NbAg (space group P4/nmm) ((001) plane strained biaxially by -0.5%) was studied in DFT (PBEsol), where its theoretical energy gap equals 0.00 eV.